Calculated properties

CdHg₂ (Pnnm, #58) was studied in DFT-r2SCAN, where its net magnetization equals 0.00 μ_B/atom.

Within DFT-r2SCAN, As₄K₄Mg₂NiTi (I222, #23) is found to have a net magnetization of 0.00 μ_B/atom.